When single Bi atom on unsupported 1H-phase MoSe₂ monolayer with one substitutional O at an upper-face Se site (at the site where it settles coming from above) is calculated with r2SCAN+rVV10, the net atomic charge of Bi from Bader analysis is 0.19 e, the Hirshfeld-partitioned spin magnetization on Bi is 2.46 μB, the total magnetization is 3 μB and the shortest Bi-O distance is 2.92 Å.
We ran r²SCAN on an extra Bi atom in amorphous Ta75Si25 (relaxed from the largest voids, mean over sites) (remark: a learned potential made the glass) and found that its net atomic charge of Bi at its resting site from Bader analysis is -0.82 e, its Bader atomic volume of Bi in the relaxed resting position is 23.0 Å^3, its local magnetic moment of Bi in the relaxed position is 0 μB and its nearest-neighbor distance of Bi in the relaxed structure is 2.72 Å.
We ran r²SCAN on substitutional bismuth on an niobium site in a-NbN (mean value over the sites sampled) (remark: a learned potential made the glass) and found that its net atomic charge of Bi from Bader analysis is 0.56 e, its Bader volume of Bi is 20.2 Å^3, its Bi magmom is 0 μB and its minimum interatomic distance to Bi is 2.31 Å.